| compound | theory | remark | result |
|---|---|---|---|
| Co₂Si (101) [Pnma] deposited on Si₃N₄ (10-10) [P6₃/m] | r2SCAN+rVV10 with HSE06 band edges | this method failed a lab check: a barrier's change between two metals on one substrate | Schottky barrier to the conduction band 3.51 eV; Schottky barrier to the valence band 2.28 eV |
| HfGe on Si(001) | r2SCAN with HSE06 band edges | - | Schottky barrier to the conduction band 0.341 eV; Schottky barrier to the valence band 0.778 eV |
| Nb₂AlC (0001) [P6₃/mmc] deposited on GeS (100) [Pnma] | r2SCAN+rVV10 with HSE06 band edges | this method failed a lab check: a barrier's change between two metals on one substrate | Schottky barrier to the conduction band 0.316 eV; Schottky barrier to the valence band 1.37 eV |
| Rh (110) [Fm-3m] deposited on AlInN₂ (100) [Pmc2₁] [wurtzite (11-20)] | r2SCAN+rVV10 with HSE06 band edges | this method failed a lab check: a barrier's change between two metals on one substrate | Schottky barrier to the conduction band 0.862 eV; Schottky barrier to the valence band 1.65 eV |
| Au (110) [Fm-3m] deposited on KPrTe₂ (10-14) [R-3m] | r2SCAN+rVV10 with HSE06 band edges | this method failed a lab check: a barrier's change between two metals on one substrate; 4f levels left out | Schottky barrier to the conduction band 0.534 eV; Schottky barrier to the valence band 1.07 eV |
| ZrTe₂ (0001) [P-3m1] deposited on Cs₂PbCl₆ (110) [Fm-3m] | r2SCAN+rVV10 with HSE06 band edges | this method failed a lab check: a barrier's change between two metals on one substrate | Schottky barrier to the conduction band 0.124 eV; Schottky barrier to the valence band 2.30 eV |
| Na (100) [Im-3m] deposited on AgInO₂ (01-12) [R-3m] | r2SCAN+rVV10 with HSE06 band edges | this method failed a lab check: a barrier's change between two metals on one substrate | Schottky barrier to the conduction band -0.236 eV; Schottky barrier to the valence band 1.85 eV |
| film of Ag (001) on Li₂O (111) | r2SCAN+rVV10 with HSE06 band edges | - | Schottky barrier to the conduction band 4.51 eV |
| In (110) [I4/mmm] deposited on BN (110) [F-43m] | r2SCAN+rVV10 with HSE06 band edges | this method failed a lab check: a barrier's change between two metals on one substrate | Schottky barrier to the conduction band 2.51 eV; Schottky barrier to the valence band 3.28 eV |
| AcH₂ (111) [Fm-3m] deposited on GaSe (0001) [P-6m2] | r2SCAN+rVV10 with HSE06 band edges | this method failed a lab check: a barrier's change between two metals on one substrate | Schottky barrier to the conduction band 0.236 eV; Schottky barrier to the valence band 1.54 eV |
| Pm-3m SrMg(100) on P63/mmc YCuO2(11-20) | r2SCAN+rVV10 with HSE06 band edges | this method failed a lab check: a barrier's change between two metals on one substrate | Schottky barrier to the conduction band 1.13 eV; Schottky barrier to the valence band 2.80 eV |
| Sc₅Ge₃ (0001) [P6₃/mcm] deposited on GaP (111)B [F-43m] | r2SCAN+rVV10 with HSE06 band edges | this method failed a lab check: a barrier's change between two metals on one substrate | Schottky barrier to the conduction band 0.949 eV; Schottky barrier to the valence band 1.26 eV |